gamma titanium monoaluminide
functional: OFR2
volume: 15.9 Å³/atom